Task: estimate the SevenNet-0 (machine-learned potential) result for CsRbOs4O12 (space group I-4m2) (remark: doubtful).
Answer: E_form -1.24 eV atom⁻¹